| formula | case | functional | remark | result |
|---|---|---|---|---|
| clean W(110) surface after addition of 7.1 O/nm² | recoil ejection of O from the surface, 7.773 eV primary knock-on atom O in the topmost position, 3 O–W bonds to the slab, directed along the normal toward vacuum, 0.85 nm² cell, 0 K, one simulation | r2SCAN molecular dynamics | - | ΔE_pot(t = 5.77 fs) 1.75 eV; ΔE_pot(t = 12.93 fs) 4.58 eV; ΔE_pot(t = 23.18 fs) 6.11 eV; ΔE_pot(t = 34.53 fs) 6.70 eV; ΔE_pot(t = 51.78 fs) 7.04 eV |
| pristine platinum (111) surface | one impact of a neutral 6.8 eV Xe atom, θi = 30° from the normal, impact parameters b1 = 0.83 Å and b2 = 1.94 Å (both top-layer Pt), Ts = 0 K, depth = 0 at the topmost host atom, negative above | r2SCAN molecular dynamics | one trajectory, not a mean | ΔE_pot(t = 126.4 fs) 2.42 eV; ΔE_pot(t = 162.4 fs) 2.52 eV; ΔE_pot(t = 198.4 fs) 2.84 eV; ΔE_pot(t = 234.4 fs) 2.69 eV; ΔE_pot(t = 270.4 fs) 2.59 eV; ΔE_pot(t = 306.4 fs) 2.02 eV |
| bare α-quartz SiO2(0001), closed by siloxane bridges | recoil ejection of Si from the surface, Si sitting 0.63 Å below the top atom, 4-fold coordinated to substrate O, one run after a 26.31 eV kick straight out along the normal, lateral cell area 1.44 nm², 0 K | r2SCAN molecular dynamics | - | ΔE_pot(t = 4.09 fs) 2.95 eV; ΔE_pot(t = 8.5 fs) 5.46 eV; ΔE_pot(t = 12.36 fs) 7.53 eV; ΔE_pot(t = 17.46 fs) 11.51 eV; ΔE_pot(t = 23.36 fs) 14.53 eV; ΔE_pot(t = 29.18 fs) 17.00 eV |
| Si(111) with singly terminated top-layer atoms (2.6 per nm² carrying F instead of H, any others keeping H) | recoil ejection of SiF from the surface, recoil: 7.678 eV to whole SiF, direction: outward normal, Si-Si bonds to surface: 3, depth of group's Si below highest atom: 1.62 Å, cell: 1.15 nm², temperature: 0 K, one trajectory | r2SCAN molecular dynamics | - | ΔE_pot(t = 10.3 fs) 1.11 eV; ΔE_pot(t = 20.8 fs) 3.09 eV; ΔE_pot(t = 34.3 fs) 4.86 eV; ΔE_pot(t = 52.3 fs) 5.61 eV; ΔE_pot(t = 74.8 fs) 6.40 eV; ΔE_pot(t = 107.8 fs) 6.96 eV |
| β-Si3N4(0001) with 6.0 NH2 and 6.0 NH per nm² | recoil ejection of NH from the surface, kick along the outward normal to the group NH as a whole, which has 2 N-Si bonds to the surface and whose N lies 2.35 Å below the highest atom, 1.50 nm² cell at 0 K, one trajectory after a recoil of 11.26 eV | r2SCAN molecular dynamics | - | ΔE_pot(t = 4.62 fs) 2.11 eV; ΔE_pot(t = 10.01 fs) 5.06 eV; ΔE_pot(t = 16.68 fs) 6.63 eV; ΔE_pot(t = 25.04 fs) 7.78 eV; ΔE_pot(t = 35.51 fs) 8.22 eV; ΔE_pot(t = 50.56 fs) 9.49 eV |